Simulation summary

| crystal | system | functional | remark | E_TS relative to neutral site + HF(g) [eV] |
|---|---|---|---|---|
| ordinary Al–O bond near the interface between the Al2O3 film and the GaN(0001) surface | 1.1 Å into the amorphous Al2O3 from interface 2, the N face, (000-1), of GaN against Al2O3, total charge 0, reaction: among the atoms of Al-O + HF, a step that breaks Al-O and O-H and forms Al-O and O-H | HISS | one path at one site in one model; a more direct path may be much lower; not checked against measurements | 2.40 |